α-cristobalite SiO2(101) with 4.9 single silanols per nm², reaction O-SnMe3* + NH3 → O-SnMe2(NH2)* + CH4 (co-reactant's ligand exchange; following O-H* + SnMe4 → O-SnMe3* + CH4; the grafted Sn is bonded to one O of the surface), 1.63 nm² cell by HSE06-D3(BJ)//r2SCAN+rVV10 -> theoretical gap between the highest occupied and lowest unoccupied levels of the unreacted thin slab (surface states included) 6.49 eV, vacuum-referenced highest occupied level of the unreacted slab -7.56 eV, E_LUMO of the slab vs. vacuum (before the step) -1.07 eV, theoretical thin-slab band gap including surface states after the reaction and removal of any gaseous product 6.31 eV, post-reaction HOMO level of the slab relative to E_vac (any gaseous by-product removed) -7.33 eV, position of the reacted slab's lowest empty electronic state relative to E_vac after release of any product gas -1.02 eV
H/Si(001)-(2×1) surface, reaction GeH3SiH3(g) + H* → GeH3* + SiH4(g) (exchange with a surface group; the molecule's Ge atom gives one of its own H atoms to the leaving group, and takes the surface's) at a surface Si atom, 2.36 nm² surface cell by HSE06-D3(BJ)//r2SCAN+rVV10 (remark: its k-points omit Γ, so the gap may be too wide) -> theoretical gap between the highest occupied and lowest unoccupied levels of the unreacted thin slab (surface states included) 2.40 eV, vacuum-referenced highest occupied level of the unreacted slab -5.62 eV, E_LUMO of the slab vs. vacuum (before the step) -3.21 eV, theoretical thin-slab band gap including surface states after the reaction and removal of any gaseous product 2.41 eV, post-reaction HOMO level of the slab relative to E_vac (any gaseous by-product removed) -5.63 eV, position of the reacted slab's lowest empty electronic state relative to E_vac after release of any product gas -3.22 eV
H-covered Si0.5Ge0.5(100) surface (2×1, 1 H on each dimer atom), etch step (*Ge)2GeH2 → the surface without it + GeH2(g) (GeH2 leaving; once the site has reacted with 1 H2), 1.22 nm² supercell by HSE06-D3(BJ)//r2SCAN+rVV10 (remark: its k-points omit Γ, so the gap may be too wide; one random arrangement of the alloy) -> theoretical gap between the highest occupied and lowest unoccupied levels of the thin slab before reaction, including surface states 2.14 eV, vacuum-aligned HOMO level of the starting slab -5.27 eV, energy of the lowest unoccupied state of the initial slab, referenced to vacuum -3.13 eV, theoretical thin-slab band gap including surface states after the reaction step and removal of any gaseous product 0.99 eV, E_HOMO of the reacted slab (E_vac = 0, any gas product removed) -5.34 eV, position of the slab's lowest empty electronic level after the step and loss of any gaseous product (vacuum level set to zero) -4.35 eV
slab of Ge(110) whose top-layer atoms are each capped with one H, etch step (*Ge)(*GeH)Ge(OH)2 + H2O(g) → (*GeH)Ge(OH)3 + *GeH (H2O breaking the Ge-Ge back bond; once the site has reacted with 1 H2O), 1.36 nm² supercell by HSE06-D3(BJ)//r2SCAN+rVV10 (remark: its k-points omit Γ, so the gap may be too wide) -> theoretical gap between the highest occupied and lowest unoccupied levels of the thin slab before reaction, including surface states 2.39 eV, vacuum-aligned HOMO level of the starting slab -5.19 eV, energy of the lowest unoccupied state of the initial slab, referenced to vacuum -2.81 eV, theoretical energy gap E_g of the thin slab with its surface states after reaction, before product desorption 2.45 eV